Calculated properties

Crystal  System  Method  Remark  Coverage-induced change in adsorption energy from the clean surface (positive if weaker) [eV]
Ir(EtCp)(cod) adsorbed on Ir(111) precovered with 5.6 NH per nm²  1.61 nm² cell, cod: 1,5-cyclooctadiene  r2SCAN+rVV10//rev-vdW-DF2  the same calculation in rev-vdW-DF2 missed its lab check on clean surfaces; the layer has a lower arrangement that the search missed; the search may have missed a lower arrangement of the layer; it binds differently on the clean surface  0.24
CH3-precovered Mo(110) (7.1 CH3 per nm²) with adsorbed MoCl4  surface cell area 1.12 nm²  r2SCAN+rVV10//rev-vdW-DF2  the same calculation in rev-vdW-DF2 missed its lab check on clean surfaces; an adsorbed state may be short-lived; it may split as it lands  3.49